compound	symmetry	system	theory	work function [eV]
Nb2VMo	Fm-3m	(110) surface, 4.5 Å film	BLYP	3.6